Computed values

crystal & theory & remark & segregation energy from the Mo lattice interior, most stable bulk site as reference (negative = stable segregation) [eV] \\
\hline
Cl diffusion along the bcc Mo Σ5[001](310) STGB & RPBE & the same calculation in r2SCAN missed its lab check & -1.55 \\